{"compound": "Sm3IrIn5", "space_group": "P-62m", "system": "neutral Sm vacancy, Sm-rich", "method": "r2SCAN", "E_form [eV]": 3.74}